DD-RSH-CAM run on Al1 N6 Sc5 in Cmmm, orthorhombic finished: computed band-gap energy = 1.4 eV
r2SCAN meta-GGA run on MnCoNiZn in F-43m finished: mean atomic volume = 12 Å3/atom